Calculated properties

PET-OMAD-S (machine-learned potential) run on Al5GaSb5As (space group Cm, monoclinic) finished: Debye temperature from elastic wave velocities = 281.5 K